HSE06 run on Ga2Ag2S3Te (space group #5), P_S (site 1 of 2), 1 in 12 finished: calculated widest gap in the density of states around EF = 1.166 eV, calculated energy of the lowest unoccupied state relative to the highest occupied state = 0.000 eV, largest single-site spin moment (m_max) = 0.268 μB